Simulation summary

Formula  Symmetry  System  Method  Remark  Result  measured
Pd2Au8Sn  C2/m  -  r2SCAN meta-GGA  -  volume 17.5 Å³ per atom  -
N2O (dinitrogen monoxide)  Pnma  -  r2SCAN+rVV10  -  energy above hull 194 meV/atom; cohesive energy 4.09 eV/atom; density 1.68 g/cm³  N2O (solid, Pa-3): density 1.605 g/cm³ (78 K)
Y3Si2O6Cl5  C2/m  -  r2SCAN meta-GGA  -  bulk modulus 59 GPa  -
Na2Li3TlBr6  C2/m  -  r2SCAN+rVV10  -  electron density of states mass 1.4 m_e; effective density of conduction states at 300 K 3.9e+19 per cm³; distance to the next conduction band 1.25 eV; hole mass 0.94 m_e; hole density of states mass 1.8 m_e; effective density of valence states at 300 K 6.3e+19 per cm³  -
LaNi4Sb12  Im-3  -  r2SCAN meta-GGA  -  shear modulus 27.3 GPa; Young's modulus 73.4 GPa; Poisson ratio 0.35; density 7.62 g/cm³; hydrostatic bulk modulus 79.0 GPa; universal anisotropy index 0.39  -
TiSn  Pnma  tin-119 Mössbauer spectra  r2SCAN meta-GGA  -  isomer shift against CaSnO3 or SnO2 (Sn) 1.80 mm/s; quadrupole splitting (Sn) -0.73 mm/s; field gradient Vzz (Sn) 8.71 ×10²¹ V/m²; field gradient's asymmetry (Sn) 0.21  -
SrMgSn  P63mc  -  r2SCAN meta-GGA  -  field gradient Vzz (Sr) 0.29 ×10²¹ V/m²; field gradient's asymmetry (Sr) 0.00; quadrupole coupling size (Sr) 2.11 MHz; highest NQR line (Sr) 0.351 MHz; field gradient Vzz (Mg) 1.85 ×10²¹ V/m²; field gradient's asymmetry (Mg) 0.00  -
Nb2Zn  P42/mnm  -  r2SCAN meta-GGA  -  plasma frequency 2.48 eV; rms Fermi velocity 2.20 ×10⁵ m/s; resistivity times mean free path 19.9 ×10⁻¹⁶ Ω m²; lowest plasma frequency 2.22 eV; highest plasma frequency 2.94 eV; resistivity times mean free path along best axis 17.0 ×10⁻¹⁶ Ω m²  -
Cu3In3Ta2S8  C2  -  r2SCAN meta-GGA  -  mean Bader charge (Cu) 0.48 e; mean Bader charge (In) 0.72 e; mean Bader charge (Ta) 1.96 e; mean Bader charge (S) -0.94 e  -
NaMgPuCl6  P-31c  -  r2SCAN+rVV10  -  electron density of states mass 24 m_e; effective density of conduction states at 300 K 2.9e+21 per cm³; distance to the next conduction band of its spin 0.00 eV; distance to the conduction bottom of the other spin 1.64 eV; hole density of states mass 26 m_e; effective density of valence states at 300 K 3.3e+21 per cm³  -
Mn2Co2Ir2AlSi  P-4m2  -  r2SCAN meta-GGA  -  permittivity at 633 nm (ε1) 13; permittivity at 633 nm (ε2) 15  -
ZrPdCu4  F-43m  -  r2SCAN meta-GGA  -  volume 13.5 Å³ per atom  -
BaYGaS4  P21/m  -  r2SCAN+rVV10  elastically unstable  elastic constant (C46) -6.4 GPa  -
RbK2LuV2O8  P-3m1  -  r2SCAN shifted to the HSE06 gap  -  onset of direct absorption at 1 per μm 5.12 eV; calculated onset above band gap 0.12 eV; onset of direct absorption at 10 per μm 5.34 eV; direct absorption at 589 nm 0.00 per μm; efficiency of an ideal solar cell 0.5 μm thick by direct absorption 0.0 %  -
Zr2TiPt  P4/mmm  -  r2SCAN meta-GGA  -  resistivity times mean free path along worst axis 17.9 ×10⁻¹⁶ Ω m²  -
CeHfF7  P21  -  r2SCAN+U  -  energy above hull 23 meV/atom; density 4.90 g/cm³  -